## rhombohedral Ga4AlN2P3 (R3m)
r2SCAN meta-GGA results
lowest zone-center optical phonon frequency (negative if imaginary): 64.27 1/cm